First-principles data

1. Al2Co (space group P-3m1): AM05 D(E) averaged from about 0.4 eV below to about 0.4 eV above E_F 0.672 states/eV per atom, spin polarization ratio near the Fermi energy -7.86 %, largest local magnetic moment (spin contribution) 0.286 Bohr magnetons